Simulation summary

[Ru(SO4)(OH)(H2O)4]- (solvent: water), octahedral, singlet, ligand bound by 1 sulfuryl O; ligand, in any protonation state: sulfate; ωB97M-V/SMD//B3LYP-D4 with no outer waters; q_IAO(Ru) 0.88 e; IAO charge on the SO4 ligand -1.61 e; mean q_IAO per H₂O ligand 0.11 e; hydroxide ligand IAO charge -0.70 e; q_IAO(most positive H) 0.432 e